Computed values

## Hf2N2ICl in P-3m1, (0001) surface
r²SCAN+D4 results
ionisation energy: 5.7 eV

## WOSe2 in P4/nbm, (001) face
r²SCAN+rVV10 results
ionisation energy: 6.1 eV

## CsAg3Te2 in C2/m, (001) face
r²SCAN+rVV10 results
ionisation energy: 2.4 eV

## chalcopyrite CuGaS2, (110) face
r2SCAN results
ionisation energy: 5.5 eV